When a Ge dangling bond (backed by two Ge and one Si) with N in place of the Ge near the interface of SiO2 on relaxed Si0.25Ge0.75(001) (within Si0.25Ge0.75, 0.5 Å from interface no. 2) is calculated with HSE06 (remark: one site in one model; one charge is only metastable; this method missed its lab check), the transition level above valence band of Si0.25Ge0.75 (0/-1) is 0.96 eV and the transition level above valence band of Si0.25Ge0.75 (-1/-2) is 1.09 eV.